CoCr2C (space group #62) | DFT-LDA (remark: doubtful: it includes the strain energy of another functional's geometry) | ΔEf: -0.1 eV atom⁻¹
Cs2CaMgBi2 (space group P-4m2) | HSE06 hybrid DFT | a-axis length: 5.262 angstrom | lattice parameter c: 9.138 angstrom | calculated density: 4.911 g/cm³ | mean nearest-neighbour distance: 3.436 angstrom | average distance between Ca and its 4 nearest neighbours: 3.147 angstrom
AlB2-type HfB2 (space group #191), Ir_Hf, 1 in 8 | SCAN (remark: doubtful: it includes the strain energy of another functional's geometry) | ΔE_sub: 5.2 eV
W4Pt4Ag3Au (space group I4mm) | EAM (force field) | transverse wave speed cT in a polycrystalline solid: 1.344 km s⁻¹ | Debye temperature from elastic constants: 178.4 K
Ru5TaSi4 (space group #123) | DFT (PBEsol) | GH: 95.68 GPa | E_VRH: 257.4 GPa | second-order elastic constant C11: 496.2 GPa | second-order elastic constant C12: 153.9 GPa | second-order elastic constant C13: 190.2 GPa | second-order elastic constant C33: 430.1 GPa
CoCr3, slab model of the (001) surface, about 8 Å thick ({110} on the underlying cubic axes) | DFT (PBEsol) (remark: doubtful) | a-axis length: 5.590 angstrom | cell parameter along the b axis: 7.983 angstrom | mean nearest-neighbour distance: 2.360 angstrom | thickness t measured between outermost atomic centres: 5.973 angstrom
ZrSSe (space group #10) | r2SCAN+rVV10 | conduction-band effective mass: 0.50 m_0
Zn7BeTe8 (space group #38) | DFT (PBEsol) | GH: 25.65 GPa | E_VRH: 65.98 GPa | Poisson's ratio from the Hill-averaged bulk and shear moduli: 0.286
CaCu2O3 (space group Pmmn), F substituting for O (4-fold site), 1 in 24 | r2SCAN+D3(BJ) | density of states N(E) averaged over approximately EF ± 0.4 eV: 0.296 states/eV per atom
Sn4InSr(010) slab (space group #71), 7.0 Å film | DFT (PBEsol) | WF: 3.9 eV
RaZnPF (space group P4/nmm) | HSE06 hybrid DFT | atomic volume: 22 Å^3/atom
In3SbS6 (space group P21/m), Hf substituting for Sb, 1 in 4 | HSE06 hybrid DFT (remark: doubtful: it includes the strain energy of another functional's geometry) | ΔE_sub: -3.1 eV